{"compound": "hydroxylated anatase TiO2(001), with 4.7 terminal OH per nm²", "system": "surface Ti atom (bonded to 6 O; 1.5 Å below the adsorbate-free surface's top heavy atom) beside the adsorbed product of the step O-H* + TiCl4 → O-TiCl3* + HCl, coverage 0.78 per nm²", "method": "HSE06 ΔSCF on r2SCAN+rVV10 geometries", "remark": "its lab check passed, but had no case like this; the real surface's full reconstruction is left out; the product may have lower forms; less sure, as electrons probably drifted into a level that the hole pulls down; less sure for a transition metal in a compound", "core-level Ti 2p3/2 binding-energy shift (relative to the substrate's own line) [eV]": -0.06}
{"compound": "clean C54 TiSi2(001) surface", "system": "surface Ti atom (bonded to 7 Si, and to F and N of the adsorbate; 0.1 Å above the adsorbate-free surface's top heavy atom) beside reacted NF3 (split into N (on Si and Ti), F (on Si) and 2 × F (on Ti)), adsorption density 0.64 nm⁻²", "method": "RPBE ΔSCF on r2SCAN+rVV10 geometries", "remark": "its lab check passed, but had no case like this; the thin slab distorts; the surface is metastable, as it has a lower form; other products may be lower", "core-level Ti 2p3/2 binding-energy shift (relative to the substrate's own line) [eV]": 1.15}
{"compound": "TiN(111) with a mixed O/OH termination (O:OH = 2:1) filling all sites of the next N layer", "system": "surface Ti atom (bonded to 2 O and 3 N, and to N of the adsorbate; 1.0 Å below the adsorbate-free surface's top heavy atom; one of 2 alike) beside adsorbed atomic N, adsorption density 1.08 nm⁻²", "method": "r2SCAN ΔSCF on r2SCAN+rVV10 geometries", "remark": "its lab check passed, but had no case like this; an idealized termination; a bond of the surface opens", "core-level Ti 2p3/2 binding-energy shift (relative to the substrate's own line) [eV]": 0.65, "initial-state part of the Ti 2p3/2 shift (relative to the substrate's own line) [eV]": 0.57, "final-state (screening) part of the Ti 2p3/2 shift (relative to the substrate's own line) [eV]": 0.08}
{"compound": "Ir(111) (clean surface)", "system": "Ti atom (bonded to 4 N, and to Ir of the surface) of intact adsorbed Ti(NMe2)4, adsorption density 0.98 nm⁻²", "method": "r2SCAN ΔSCF on r2SCAN+rVV10 geometries", "remark": "not checked against measurements; less sure for a transition metal in a compound", "core-level Ti 2p3/2 binding-energy shift (relative to Ti bonded to 4 N in gaseous Ti(NMe2)4, after adding the adsorbate-free surface's work function) [eV]": 0.20, "initial-state part of the Ti 2p3/2 shift (relative to Ti bonded to 4 N in gaseous Ti(NMe2)4, after adding the adsorbate-free surface's work function) [eV]": 2.84, "final-state (screening) part of the Ti 2p3/2 shift (relative to Ti bonded to 4 N in gaseous Ti(NMe2)4, after adding the adsorbate-free surface's work function) [eV]": -2.64}